Calculated properties

CH3NCH2 adsorbed on Al-terminated Al3Ta(110)
functional: optB88-vdW//rev-vdW-DF2
remark: the same calculation in rev-vdW-DF2 missed its lab check
E_ads (negative if bound): -1.60 eV
formation energy taking CH4(g), NH3(g) and H2(g) as reference states: 1.45 eV

a-Ga2O3, O atom (bonded to 3 Ga; 3.60 Å from the defect) at interstitial H (charge +1; as a hydroxyl; nearest metals Ga at 2.5 Å, Ga at 2.6 Å, Ga at 2.9 Å, Ga at 3.0 Å and Ga at 3.3 Å)
functional: DFT (r2SCAN)
remark: such values missed their lab check; a learned potential made the glass
electric quadrupole coupling constant C_Q of the O-17 nucleus: 4.83 MHz
quadrupolar asymmetry: 0.41

bare Mo(110) slab, tricarbonyl(cycloheptatriene)molybdenum adsorbed on a full inhibitor layer of aniline (bound by aniline → C6H6N* + ½ H2; 2.6 per nm²), less one molecule per cell,, simulation cell cross-section 1.54 nm²
functional: r2SCAN+rVV10
remark: not checked against measurements; the adsorbed molecule has taken so much charge that it has all but reacted
molecular ΔE_ads (negative for binding): -5.34 eV

amorphous gallium zinc oxide with an atomic Ga:Zn ratio of 2:1, O atom (bonded to 2 Ga and 1 Zn; 2.78 Å from the defect) at an O vacancy (charge +2; the missing O was bonded to 3 Ga; nearest metals Ga at 2.0 Å, Ga at 2.2 Å, Ga at 2.4 Å, Zn at 3.1 Å and Ga at 3.1 Å)
functional: DFT (r2SCAN)
remark: such values missed their lab check; a learned potential made the glass
electric quadrupole coupling constant C_Q of the O-17 nucleus: 4.29 MHz
quadrupolar asymmetry: 0.58

O_i point defect near the interface of a-Al2O3 on a-InGaZn4O7, 2.3 Å into the amorphous Al2O3 from interface 2, bonded to 3 Al at charge 0, bonded to 3 Al at charge -2, Fermi level at the VBM of amorphous InGaZn4O7, against O2 molecules
functional: hybrid DFT (HSE06)
remark: one site in one model; the defect moves or rebonds away from this site; not converged with the cell's size; not checked against measurements
formation energy (q = -1): 2.54 eV
formation energy (q = -2): 3.95 eV

gaseous Co(CO)3, name: tricarbonylcobalt
functional: ωB97X-D3(BJ)
r(Co-C) (center to ligand): 1.828 Å
C–Co–C angle: 120 deg

m-hafnium oxide, As at the O position (As_{O}), O site surrounded by 3 Hf atoms averaging 2.08 Å away, m_tot(q = 0) = 1 μB, m_tot(q = -1) = 0 μB
functional: hybrid DFT (HSE06)
remark: one charge is never the lowest (negative U); the host also self-traps holes; such energies were too low in their lab check
vertical luminescence energy for valence-band hole capture, initial defect charge -1: 2.55 eV
E_abs for hole photoemission to the valence band from q = 0 (vertical): 4.43 eV

reaction CHCl2Br(g) + e⁻ → CHClBr⁺(g) + Cl⁻(g) + e⁻
functional: ωB97M-V//ωB97X-D3(BJ)
remark: not checked against measurements
thermochemical onset at 0 K: 7.72 eV

Si–O bond scission by HF in water for the SiH3–OSiH3 cluster model of hydrogen silsesquioxane (HSQ), associative pathway, 3 additional explicit waters, etchant concentration 1 mol/L
functional: r2SCAN-D4/SMD//B3LYP-D4
remark: this method missed its lab check; the change with temperature is unreliable
log10 k (Eyring, per bond, k in s⁻¹, 80 °C, 1 M etchant): 4.7

reactant-side complex (gas-phase ligand exchange, VOCl3 + Al(CH3)3 → VO(CH3)Cl2 + Al(CH3)2Cl), singlet spin state
functional: ωB97M-V//ωB97X-D3(BJ)
remark: not checked against measurements
ΔH(298 K) relative to separated reactants: -34.5 kJ mol⁻¹

clean AlN(11-20) surface, reaction Zn (adatom) + Al (top layer) → Zn (top layer) + Al (adatom) (an adatom's exchange into the top layer), periodic surface cell, 1.07 nm²
functional: r2SCAN+rVV10
remark: not checked against measurements
reaction barrier: 2.72 eV
reverse activation energy from an intermediate: 0.38 eV

gas-phase dissociative ionization e⁻ + SiCl2(NCMe) → SiCl2⁺ + MeCN + 2 e⁻, NCMe: acetonitrile
functional: r2SCAN-D4//ωB97X-D3(BJ)
remark: not checked against measurements
thermochemical onset at 0 K: 9.83 eV

gaseous MoCl3(OMe)⁻, quartet, anion of: trichloro(methoxo)molybdenum
functional: r2SCAN-D4//ωB97X-D3(BJ)
remark: the doublet is spin-contaminated, so the true gap may differ much
E_elec(S = 1/2) − E_elec(S = 3/2): 0.49 eV

bare W(110) slab, reaction Hf(NMe2)4 → Hf(NMe2)3* + NMe2* (Hf(NMe2)4 = tetrakis(dimethylamido)hafnium) at a full inhibitor layer of methanesulfonic acid (bound by MeSO3H → CH3SO3* + ½ H2; 6.1 per nm²), less one molecule per cell,, simulation cell cross-section 1.48 nm²
functional: optB88-vdW//r2SCAN+rVV10
remark: not checked against measurements; a lower path may exist; from a constrained structure, not a true saddle; the inhibitors move aside, over an unknown barrier
saddle-point energy relative to the isolated reactants: 2.55 eV
ΔE_TS = E_TS(with inhibitor) − E_TS(without inhibitor), best site on each surface: 5.52 eV

gas-phase ion-pair formation e⁻ + RhMeCl → RhCl⁻ + CH3⁺ + e⁻
functional: r2SCAN-D4//ωB97X-D3(BJ)
remark: not checked against measurements
thermochemical onset at 0 K: 10.72 eV

N on O's site in amorphous In-Ga-Zn oxide (In:Ga:Zn = 3:2:1), at an O site originally bonded to Ga at 1.87 Å, Zn at 2.04 Å, Zn at 2.09 Å, In at 2.10 Å, Fermi level at the conduction band minimum, against ½N2 and ½O2
functional: hybrid DFT (HSE06)
remark: a learned potential made the glass; not checked against measurements, and a related check on crystals missed; one site in one model
defect formation energy, q = -1: 3.94 eV